First-principles data

Nb1 P2 Ta1 [P-6m2], ε = -3% along [1-100], all other strain components zero | optB88-vdW | DOS within ~0.2 eV of EF: 0.169 states/eV per atom | mean carrier speed at the Fermi energy: 3.605 10⁵ m/s
CsCl-type RhMg [Pm-3m] | GGA-PBE (remark: doubtful) | DOS within ~0.2 eV of EF: 0.635 states/eV per atom
Cu1 In1 O2 [P4mm] | DFT-LDA | DOS within ~0.2 eV of EF: 0.280 states/eV per atom | mean carrier speed at the Fermi energy: 5.848 10⁵ m/s
C2 Si3 [Cm], under uniaxial strain of -0.8% in the [010] direction | GGA-PBEsol | DOS within ~0.2 eV of EF: 0.152 states/eV per atom
Mg2 Pd1 Pt1 [Fm-3m], under uniaxial strain of -1% in the [111] direction | GGA-PBE | DOS within ~0.2 eV of EF: 0.371 states/eV per atom | mean carrier speed at the Fermi energy: 7.644 10⁵ m/s | strain energy: 0.946 meV atom⁻¹ | uniaxial stress σ (positive in tension): -1.831 GPa
Zn3P2 [Pn-3m] | LAK | DOS within ~0.2 eV of EF: 0.049 states/eV per atom
D022 MoAl3 | DFT-LDA | DOS within ~0.2 eV of EF: 0.746 states/eV per atom | mean carrier speed at the Fermi energy: 3.161 10⁵ m/s
Sn3Se4Te2 [C2/m], at 1.5 GPa | PBE+rVV10L (remark: doubtful) | DOS within ~0.2 eV of EF: 0.136 states/eV per atom
Ga3 In1 Te4 [P3m1] | DFT-LDA | DOS within ~0.2 eV of EF: 0.027 states/eV per atom
Hf1 Se4 Ti1 [I-4m2] | GGA-PBEsol (remark: doubtful) | DOS within ~0.2 eV of EF: 0.176 states/eV per atom
B2 NiAl [Pm-3m], +1% biaxial strain in the (001) plane | GGA-PBE | DOS within ~0.2 eV of EF: 0.429 states/eV per atom | mean carrier speed at the Fermi energy: 7.213 10⁵ m/s | strain energy: 0.764 meV atom⁻¹ | average in-plane stress (σxx + σyy)/2 (tensile > 0): 1.235 GPa
Hg4 Ni1 [Im-3m], under an applied pressure of 6 GPa | r2SCAN+rVV10 (remark: doubtful) | DOS within ~0.2 eV of EF: 0.253 states/eV per atom
Hg3 S2 Se1 [P-3m1], lattice fixed to that of Pb3S2Se | MS2 | DOS within ~0.2 eV of EF: 0.517 states/eV per atom
Mn3 Sc3 Sn2 [P-6m2] | AM05 | DOS within ~0.2 eV of EF: 0.790 states/eV per atom | spin polarization around the Fermi energy: -32.68 % | largest on-site spin moment: 3.052 Bohr magnetons
γ′-Cu3Al, (001) in-plane biaxial strain of -3%, no out-of-plane cell relaxation | GGA-PBEsol | DOS within ~0.2 eV of EF: 0.292 states/eV per atom | strain energy: 26.31 meV atom⁻¹ | average in-plane stress (σxx + σyy)/2 (tensile > 0): -12.27 GPa
L12 ScAl3 | r²SCAN | DOS within ~0.2 eV of EF: 0.301 states/eV per atom | mean carrier speed at the Fermi energy: 7.841 10⁵ m/s
Hf1 N3 Ti1 V1 [P3m1], +1.6% (10-10) biaxial strain | MS2 | DOS within ~0.2 eV of EF: 0.494 states/eV per atom
Fe6 Ni1 Pt1 [P4/mmm], (110) in-plane biaxial strain of -2.25%, no out-of-plane cell relaxation | GGA-PBEsol | DOS within ~0.2 eV of EF: 1.100 states/eV per atom | spin polarization around the Fermi energy: -46.09 % | largest on-site spin moment: 2.602 Bohr magnetons | strain energy: 18.44 meV atom⁻¹ | average in-plane stress (σxx + σyy)/2 (tensile > 0): -11.17 GPa
Co1 Ge1 [Pm-3m] | GGA-PBEsol | DOS within ~0.2 eV of EF: 0.866 states/eV per atom | mean carrier speed at the Fermi energy: 3.031 10⁵ m/s | spin polarization around the Fermi energy: -55.73 % | largest on-site spin moment: 0.743 Bohr magnetons
Nb2 S3 Se1, atomically thin sheet | GGA-PBE | DOS within ~0.2 eV of EF: 0.840 states/eV per atom
Co1 Mn1 Ni1 Pt1 [Pmmm] | GGA-PBEsol | DOS within ~0.2 eV of EF: 1.129 states/eV per atom | spin polarization around the Fermi energy: 32.68 % | largest on-site spin moment: 2.865 Bohr magnetons
Ga2 Nb3 [P4/mbm] | GGA-PBE | DOS within ~0.2 eV of EF: 0.410 states/eV per atom
Ag3 Bi2 In3 [Pmm2], under an applied pressure of 4 GPa | GGA-PBE | DOS within ~0.2 eV of EF: 0.413 states/eV per atom
C2 Ge1 Pb3 [P3m1] | PW91 (remark: doubtful: the k-mesh, or the interpolation on it, may be too coarse) | DOS within ~0.2 eV of EF: 0.227 states/eV per atom